Calculated properties

## (10-10)-oriented Y4PdAg2Ga surface (R-3m), 5.8 Å thick
HISS results
E_vac − E_F: 3.27 eV